Simulation summary

Within DFT (r2SCAN), PtCu (space group P4/nmm, #129) is found to have a near-Fermi-level density of states (DOS, window half-width ≈ 0.2 eV) of 0.712 states/eV per atom, an average band velocity magnitude at EF of 4.818 10⁵ m/s, an intraband plasma frequency ωp (isotropic average) of 6.937 eV, a ħω_p,ab of 7.573 eV, an ωp ∥ c of 5.447 eV and a ρ0λ averaged over transport directions of 7.549 10⁻¹⁶ Ω m².